Relaxed structures from a DFT study of BCl3 adsorbed on bare TiC(100)

They can include metastable forms and reference structures, such as a clean host or a free molecule. Learned potentials proposed many of the starting structures, and made any amorphous part.

A slab (BC52Cl3Ti52), relaxed in rev-vdW-DF2 with the first 52 atoms held:
108
Lattice="11.0101 0 0 0 11.0101 0 0 0 27.986" pbc="T T F"
C 0 0 4.998
Ti 2.117 0.424 4.998
C 4.235 0.847 4.998
Ti 6.352 1.27 4.998
C 8.469 1.694 4.998
Ti 10.587 2.117 4.998
C 1.694 2.541 4.998
Ti 3.811 2.965 4.998
C 5.928 3.387 4.998
Ti 8.046 3.811 4.998
C 10.163 4.235 4.998
Ti 1.27 4.658 4.998
C 3.387 5.082 4.998
Ti 5.505 5.505 4.998
C 7.622 5.928 4.998
Ti 9.74 6.352 4.998
C 0.847 6.776 4.998
Ti 2.965 7.199 4.998
C 5.082 7.622 4.998
Ti 7.199 8.046 4.998
C 9.316 8.469 4.998
Ti 0.424 8.893 4.998
C 2.541 9.316 4.998
Ti 4.658 9.74 4.998
C 6.776 10.163 4.998
Ti 8.893 10.587 4.998
Ti 0 0 7.156
C 2.117 0.424 7.156
Ti 4.235 0.847 7.156
C 6.352 1.27 7.156
Ti 8.469 1.694 7.156
C 10.587 2.117 7.156
Ti 1.694 2.541 7.156
C 3.811 2.965 7.156
Ti 5.928 3.387 7.156
C 8.046 3.811 7.156
Ti 10.163 4.235 7.156
C 1.27 4.658 7.156
Ti 3.387 5.082 7.156
C 5.505 5.505 7.156
Ti 7.622 5.928 7.156
C 9.74 6.352 7.156
Ti 0.847 6.776 7.156
C 2.965 7.199 7.156
Ti 5.082 7.622 7.156
C 7.199 8.046 7.156
Ti 9.316 8.469 7.156
C 0.424 8.893 7.156
Ti 2.541 9.316 7.156
C 4.658 9.74 7.156
Ti 6.776 10.163 7.156
C 8.893 10.587 7.156
C 0 0.003 9.309
Ti 2.119 0.425 9.283
C 4.234 0.845 9.307
Ti 6.351 1.268 9.281
C 8.47 1.691 9.302
Ti 10.588 2.113 9.278
C 1.696 2.537 9.304
Ti 3.812 2.962 9.281
C 5.927 3.386 9.307
Ti 8.045 3.818 9.296
C 10.162 4.244 9.331
Ti 1.269 4.666 9.296
C 3.392 5.082 9.309
Ti 5.507 5.505 9.288
C 7.628 5.932 9.335
Ti 9.736 6.37 9.335
C 0.841 6.776 9.335
Ti 2.964 7.199 9.289
C 5.078 7.619 9.311
Ti 7.204 8.04 9.302
C 9.317 8.464 9.322
Ti 0.42 8.886 9.301
C 2.543 9.314 9.31
Ti 4.655 9.739 9.283
C 6.774 10.163 9.308
Ti 8.892 10.587 9.287
Ti 0.008 0.008 11.381
Ti 4.234 0.844 11.386
Ti 8.465 1.692 11.377
Ti 1.7 2.538 11.38
Ti 5.925 3.373 11.38
Ti 10.172 4.191 11.39
Ti 3.396 5.069 11.382
Ti 5.079 7.624 11.388
Ti 2.542 9.32 11.387
Ti 6.764 10.167 11.381
C 2.121 0.424 11.493
C 6.347 1.268 11.492
C 10.589 2.118 11.498
C 3.813 2.958 11.493
C 8.037 3.778 11.459
C 1.291 4.627 11.461
C 5.499 5.496 11.502
Ti 7.579 5.912 11.463
Ti 0.894 6.776 11.463
C 2.971 7.196 11.503
C 7.164 8.057 11.48
Ti 9.305 8.529 11.454
C 0.452 8.916 11.481
C 4.656 9.743 11.495
C 8.887 10.611 11.477
C 9.734 6.38 11.635
B 9.691 6.59 13.228
Cl 9.335 8.393 13.928
Cl 8.28 5.598 14.042
Cl 0.359 6.204 14.044

A slab (BC52Cl3Ti52), relaxed in vdW-DF2 with the first 52 atoms held:
108
Lattice="11.2415 0 0 0 11.2415 0 0 0 28.574" pbc="T T F"
C 0 0 5.103
Ti 2.161 0.433 5.103
C 4.324 0.864 5.103
Ti 6.485 1.297 5.103
C 8.647 1.73 5.103
Ti 10.809 2.161 5.103
C 1.73 2.594 5.103
Ti 3.891 3.027 5.103
C 6.053 3.459 5.103
Ti 8.215 3.891 5.103
C 10.376 4.324 5.103
Ti 1.297 4.755 5.103
C 3.459 5.188 5.103
Ti 5.621 5.621 5.103
C 7.782 6.053 5.103
Ti 9.945 6.485 5.103
C 0.864 6.918 5.103
Ti 3.027 7.351 5.103
C 5.188 7.782 5.103
Ti 7.351 8.215 5.103
C 9.512 8.647 5.103
Ti 0.433 9.079 5.103
C 2.594 9.512 5.103
Ti 4.755 9.945 5.103
C 6.918 10.376 5.103
Ti 9.079 10.809 5.103
Ti 0 0 7.307
C 2.161 0.433 7.307
Ti 4.324 0.864 7.307
C 6.485 1.297 7.307
Ti 8.647 1.73 7.307
C 10.809 2.161 7.307
Ti 1.73 2.594 7.307
C 3.891 3.027 7.307
Ti 6.053 3.459 7.307
C 8.215 3.891 7.307
Ti 10.376 4.324 7.307
C 1.297 4.755 7.307
Ti 3.459 5.188 7.307
C 5.621 5.621 7.307
Ti 7.782 6.053 7.307
C 9.945 6.485 7.307
Ti 0.864 6.918 7.307
C 3.027 7.351 7.307
Ti 5.188 7.782 7.307
C 7.351 8.215 7.307
Ti 9.512 8.647 7.307
C 0.433 9.079 7.307
Ti 2.594 9.512 7.307
C 4.755 9.945 7.307
Ti 6.918 10.376 7.307
C 9.079 10.809 7.307
C 0 0.005 9.506
Ti 2.164 0.435 9.473
C 4.323 0.863 9.503
Ti 6.484 1.294 9.47
C 8.648 1.724 9.498
Ti 10.812 2.155 9.467
C 1.732 2.589 9.499
Ti 3.893 3.024 9.472
C 6.051 3.456 9.503
Ti 8.214 3.9 9.495
C 10.375 4.334 9.533
Ti 1.295 4.766 9.495
C 3.465 5.189 9.506
Ti 5.622 5.621 9.479
C 7.79 6.057 9.538
Ti 9.94 6.508 9.533
C 0.856 6.918 9.538
Ti 3.027 7.351 9.481
C 5.183 7.779 9.507
Ti 7.359 8.208 9.504
C 9.514 8.638 9.527
Ti 0.427 9.07 9.503
C 2.597 9.51 9.505
Ti 4.752 9.944 9.474
C 6.915 10.377 9.504
Ti 9.079 10.808 9.481
Ti 0.013 0.012 11.611
Ti 4.322 0.862 11.616
Ti 8.64 1.725 11.607
Ti 1.739 2.593 11.61
Ti 6.049 3.437 11.609
Ti 10.388 4.264 11.621
Ti 3.471 5.171 11.612
Ti 5.185 7.788 11.618
Ti 2.595 9.521 11.617
Ti 6.899 10.382 11.61
C 2.167 0.436 11.718
C 6.479 1.295 11.718
C 10.812 2.166 11.726
C 3.894 3.021 11.718
C 8.204 3.853 11.679
C 1.323 4.722 11.681
C 5.617 5.611 11.731
Ti 7.721 6.029 11.701
Ti 0.931 6.919 11.702
C 3.031 7.347 11.732
C 7.307 8.229 11.701
Ti 9.497 8.726 11.714
C 0.466 9.11 11.702
C 4.752 9.949 11.721
C 9.074 10.834 11.702
C 9.939 6.512 11.926
B 9.906 6.679 13.505
Cl 9.529 8.564 14.231
Cl 8.482 5.698 14.362
Cl 0.356 6.32 14.362
